Q: What does r²SCAN give for Au on Si's site next to Ga on Si's site in diamond cubic Si in Fd-3m (net spin 1 μB at charge -1 and 0 μB at charge -2) (remark: one charge would lose its carrier to a band; from an extrapolated curve; such barriers missed their lab check, and real ones can be far lower)?
A: The E_b,n (classical, CC diagram, q = -1 before capture) is 0.15 eV.

Q: What does r2SCAN ΔSCF on HSE06 geometries give for a Si atom (bonded to 3 N at 1.73 to 1.77 Å and 1 Si at 2.63 Å; 1.3 Å from the defect's centre; 3.3 Å into the amorphous Si3N4 from the interface at the N face (000-1) of GaN) at an N vacancy (charge -1; 4.0 Å into the amorphous Si3N4 from the interface at the N face (000-1) of GaN) in a stack of Si3N4/GaN stack with interfaces on the polar GaN faces (remark: atoms' shifts narrowly missed their lab check; one small model of the interface; a bond of the stack has broken; the frozen core made Si's shifts 12% too large in test molecules)?
A: The Si 2p core-level shift with respect to the mean binding energy in the interior of a-Si3N4 without the defect is -1.65 eV.

Task: estimate the transition-state theory on r2SCAN+rVV10 result for the reaction GaCH3(g) + H* → GaH(CH3)* (insertion in a surface bond) at a surface Sn atom next to Ge on H/Ge(001)-(2×1) (surface supercell of 2.56 nm²) (remark: not checked against measurements).
Answer: decadic logarithm of the rate per available site in 1/s, from the gas phase over the barrier, at 1 Torr and 300 °C 3.7, decadic logarithm of the rate per available site in 1/s, from the gas phase over the barrier, at 1 Torr and 400 °C 3.5, decadic logarithm of the rate per available site in 1/s, from the gas phase over the barrier, at 1 Torr and 500 °C 3.4, log₁₀ of the first-order rate constant for reaction from the adsorbed state, in s⁻¹, at 300 °C 10.0, log₁₀ of the first-order rate constant for reaction from the adsorbed state, in s⁻¹, at 400 °C 10.3 and log₁₀ of the first-order rate constant for reaction from the adsorbed state, in s⁻¹, at 500 °C 10.6

Task: estimate the ωB97M-V/SMD//B3LYP-D4 result for the reaction of H3O⁺(aq) with the SiGe model cluster GeH(OH)2-SiH3 that hydrolyzes the Ge–Si bond (reactants plus 3 explicit H2O, etchant conc. 1 M, dissociative mechanism) (remark: this method missed its lab check; probably too high, as the hydronium must stay beside the bond; ωB97M-V's barriers for Ge and SiGe are far above those from measured etch rates).
Answer: gas-phase electronic contribution to the activation free energy at 25 °C 97.0 kJ mol⁻¹, implicit-solvent correction to the activation free energy at 25 °C 55.0 kJ mol⁻¹, ΔZPE term of the free-energy barrier ΔG‡ at 25 °C 2.1 kJ mol⁻¹, thermal enthalpy part of the Gibbs energy barrier at 25 °C -4.3 kJ mol⁻¹ and −TΔS contribution to ΔG‡ at 25 °C 61.3 kJ mol⁻¹

Task: estimate the HSE06 result for an In atom (bonded to 4 O at 2.12 to 2.16 Å and 1 S at 2.55 Å; bonded to the added S; 0.7 Å into the amorphous Al2O3 from the interface) at an O vacancy with added S (charge 0; 1.6 Å into the amorphous InGaZnO4 from the interface) in a stack of a-Al2O3-coated a-InGaZnO4 (remark: one small model of the interface).
Answer: q_IAO(In) in the ground state 1.21 e

Q: What does ωB97X-D3(BJ) give for the gas-phase reaction between VOCl3 and SiCl3 yielding VOCl2 and SiCl4 by abstraction?
A: The Hirshfeld partial charge on the V atom of the first product is 0.57 e, the distance between the newly bonded Si and Cl atoms in the second product is 2.02 Å, the MBO of the newly formed Si–Cl bond in product 2 is 1.25 and the partial atomic charge of silicon in the second product (Hirshfeld method) is 0.34 e.

Q: What does LAK on r2SCAN geometries give for a Ga atom (bonded to 5 O at 1.91 to 2.02 Å) in non-crystalline Ga-Zn oxide of metal composition Ga:Zn = 2:1 (quenched sample no. 6, free of defects) (remark: such values missed their lab check; a learned potential made the glass)?
A: The C_Q (e²qQ/h) of ⁷¹Ga is 25.2 MHz.

Q: What does r2SCAN on HSE06 geometries give for rhodium at the hafnium position in ordered Hf0.5Zr0.5O2 in Pc, No. 7 (polar orthorhombic phase, Hf and Zr in alternate (001) planes, charge -2, spin 1/2, about C1 symmetry, nucleus: O with 1 Hf at 2.03 Å and 2 Zr at 2.03 to 2.12 Å, 2.83 Å from the atom with the most spin) (remark: in a test radical the isotropic part was over 25% off the all-electron value)?
A: The ¹⁷O isotropic hyperfine coupling constant is -12.1 MHz and the uniaxial hyperfine constant b of the oxygen-17 nucleus (A∥ = a + 2b) is -1.76 MHz.

Q: What does LAK on r2SCAN geometries give for an O atom (bonded to 2 In and 2 Zn; 2.72 Å from the defect) at two interstitial H from a split H2 (charge 0; as one H on metal and a hydroxyl; the metals nearest to either H are Zn at 1.6 Å, Zn at 2.4 Å, Zn at 2.4 Å, Zn at 2.5 Å and In at 2.6 Å) in non-crystalline In-Zn oxide of metal composition In:Zn = 1:2 (remark: such values missed their lab check; a learned potential made the glass)?
A: The nuclear quadrupole coupling constant C_Q of ¹⁷O is 2.59 MHz.

Q: What does HSE06-D3(BJ)//r2SCAN+rVV10 give for the reaction CH4(g) + H* → CH3* + H2(g) (exchange with a surface group; the two bonds swap partners) at a surface Si atom on 4H-SiC(11-20):H surface (simulation cell of area 1.07 nm²) (remark: its k-points omit Γ, so the gap may be too wide)?
A: The computed band gap of the thin slab before the reaction step (surface states included) is 4.53 eV, the highest occupied level of the slab relative to the vacuum level before the reaction is -5.99 eV, the vacuum-referenced LUMO level of the slab prior to the reaction is -1.46 eV, the computed electronic gap of the thin slab model with its surface states in the TS structure is 4.27 eV, the computed post-reaction bandgap of the thin slab with surface states included and any volatile product desorbed is 4.53 eV and the E_HOMO (slab, vs. vacuum, after reaction, any gas product removed) is -5.89 eV.

Task: estimate the DD-RSH-CAM result for tin at the cadmium position in ordered Mg0.75Cd0.25Te in P-43m, No. 215 (alloy with an ordered atomic arrangement).
Answer: 0–0 transition energy for electron capture starting from charge state +1 1.76 eV, reorganisation energy λ for electron capture by a centre of charge +1 0.45 eV, ⟨ħω⟩ (e⁻ capture, initial q = +1) 20 meV, lower bound on the Huang–Rhys factor S for electron capture in charge state +1 22.0, classical barrier for electron capture by multiphonon emission at a center of charge +1 0.95 eV and emission maximum assuming radiative electron capture by a center of charge +1 1.31 eV

Task: estimate the r2SCAN ΔSCF on r2SCAN+rVV10 geometries result for a C atom (in C4MoO4; bonded to O and Mo, and to 3 Ti of the surface; one of 3 alike) of reacted Mo(CO)6 (split into C4MoO4 (on Ti), C (on Ti), O (on Ti) and CO (on Ti)) on bare Ti(0001) (coverage 0.84 per nm²) (remark: not checked against measurements; other products may be lower).
Answer: C 1s core-level shift (work function of the adsorbate-free surface added) with respect to C bound to O and Mo in gaseous molybdenum hexacarbonyl -4.91 eV, initial-state part of the C 1s shift (relative to C bonded to O and Mo in gaseous hexacarbonylmolybdenum, after adding the adsorbate-free surface's work function) -1.49 eV and final-state (screening) part of the C 1s shift (relative to C bonded to O and Mo in gaseous hexacarbonylmolybdenum, after adding the adsorbate-free surface's work function) -3.42 eV

Q: What does LAK on r2SCAN geometries give for a Zn atom (bonded to 5 O; 3.54 Å from the defect) at interstitial H (charge -1; as H on metal; nearest metals In at 1.9 Å, In at 1.9 Å, In at 3.2 Å, In at 3.2 Å and In at 3.5 Å) in non-crystalline In-Zn oxide of metal composition In:Zn = 5:1 (remark: such values missed their lab check; a learned potential made the glass; usually not the lowest form at this charge; includes a lasting rearrangement of the glass)?
A: The QCC C_Q for Zn-67 is -25.2 MHz.

Q: What does DD-RSH-CAM give for Pd on Hf's site in 1T-HfS2 in P-3m1?
A: The shortest Pd–S bond length, q = 0 is 2.42 Å, the palladium displacement from the lattice site in the 0 charge state is 0.00 Å, the shortest Pd–S bond length, q = -1 is 2.41 Å, the palladium displacement from the lattice site in the -1 charge state is 0.00 Å, the shortest Pd–S bond length, q = -2 is 2.40 Å and the palladium displacement from the lattice site in the -2 charge state is 0.03 Å.

Q: What does r²SCAN give for Ni solute at the (10-13)[1-210] STGB in hcp Ru (occupying Ru lattice sites, 4.5 solutes per nm²)?
A: The shortest Ni–Ru interatomic distance is 2.47 Å, the minimum Ni–Ni separation is 2.70 Å, the Bader charge q_B of the Ni impurity is 0.03 e and the dilation normal to the GB plane relative to the clean GB is -0.08 Å.

Task: estimate the HSE06 on r2SCAN geometries result for a Ga atom (bonded to 5 O; 3.40 Å from the defect) at an O vacancy holding two H (charge 0; as two H on metals; the missing O was bonded to 3 Ga; nearest metals Ga at 1.9 Å, Ga at 2.1 Å, Ga at 2.6 Å, Ga at 3.0 Å and Ga at 3.4 Å) in non-crystalline Ga-Zn oxide of metal composition Ga:Zn = 5:1 (remark: such values missed their lab check; a learned potential made the glass).
Answer: C_Q (e²qQ/h) of ⁷¹Ga -11.7 MHz